Simulation summary

## RbK3SeSCO3 [P3m1, #156]
DFT (r2SCAN) results
shear modulus: 10 GPa
Young's modulus: 27 GPa

## Pt5Ir2Mn4Li [P4/mmm, #123]
DFT (r2SCAN) results
shear modulus: 94 GPa
Young's modulus: 242 GPa

## CoMn2Ge [Imm2, #44]
DFT (r2SCAN) results
shear modulus: 44 GPa
Young's modulus: 117 GPa

## Ba3SrMg2Ir2O12 [Pn-3m]
DFT (r2SCAN) results
shear modulus: 81 GPa
Young's modulus: 203 GPa

## antiperovskite Co3SnC [Pm-3m]
DFT-PBEsol results
shear modulus: 81 GPa
Young's modulus: 219 GPa

## Hg4PoTe3 [P3121, #152]
r2SCAN+rVV10 results
shear modulus: 14 GPa
Young's modulus: 35 GPa

## MoMn2F7 [Cc, #9]
r2SCAN+U results
shear modulus: 18 GPa
Young's modulus: 50 GPa

## Cr2Ti5C7 [P-1, #2]
DFT (r2SCAN) results
shear modulus: 177 GPa
Young's modulus: 431 GPa

## CrVO4-type AlPO4
DFT (r2SCAN) results
shear modulus: 103 GPa
Young's modulus: 247 GPa
experimental value: AlPO4 (berlinite, P3121): shear modulus = 33 GPa (298 K, isotropic average, constant electric field)

## MgReN3 [C2/c]
DFT (r2SCAN) results
shear modulus: 33 GPa
Young's modulus: 89 GPa

## Ca2PN3 [Cmce]
DFT (r2SCAN) results
shear modulus: 77 GPa
Young's modulus: 192 GPa

## SnSrN2 [R-3m, #166]
r2SCAN+rVV10 results
shear modulus: 83 GPa
Young's modulus: 209 GPa